Simulation summary

optB88-vdW//rev-vdW-DF2 run on Al(CH3)* on Al/Cu-terminated η2-CuAl(001) (b < c < a), surface cell area 1.23 nm² (remark: not checked against measurements) finished: mean formation energy per adsorbate (0.8 per nm², against Al(s), CH4(g) and H2(g)) = 0.12 eV, mean formation energy per adsorbate (5.7 per nm², against Al(s), CH4(g) and H2(g)) = -0.10 eV, mean formation energy per adsorbate (8.1 per nm², against Al(s), CH4(g) and H2(g)) = -0.09 eV, mean formation energy per adsorbate (8.9 per nm², against Al(s), CH4(g) and H2(g)) = 0.11 eV, mean formation energy per adsorbate (9.7 per nm², against Al(s), CH4(g) and H2(g)) = 0.26 eV, mean formation energy per adsorbate (10.6 per nm², against Al(s), CH4(g) and H2(g)) = 0.41 eV
LAK on r²SCAN geometries run on amorphous In-Ga-Zn oxide (In:Ga:Zn = 3:2:1), H atom (of a hydroxyl; nearest O at 1.002 and 1.71 Å; its O has In at 2.20 Å (which has 6 O), In at 2.21 Å (5 O)) at interstitial H (charge +1; as a hydroxyl; nearest metals In at 2.4 Å, In at 2.6 Å, Ga at 3.0 Å, In at 3.1 Å and In at 3.3 Å) (remark: such values missed their lab check, which had only other elements; a learned potential made the glass) finished: quadrupole coupling C_Q of ²H = 0.189 MHz, field-gradient asymmetry η = 0.13